First-principles data

r2SCAN meta-GGA predicts that an In atom (with a share of the trapped electrons; neighbours O at 2.11, 2.12, 2.19 and 2.36 Å; nearest metal In at 3.07 Å; 1.75 Å from the defect) at an O vacancy (charge 0; the missing O was bonded to 3 In and 1 Ga; nearest metals In at 1.8 Å, In at 2.0 Å, In at 2.2 Å, Ga at 2.4 Å and Ga at 3.3 Å) in InGaZnO4 in the amorphous state (remark: such values missed their lab check, which had only other elements; a learned potential made the glass) has a quadrupole coupling C_Q of ¹¹⁵In of -144 MHz and a field-gradient asymmetry η of 0.20.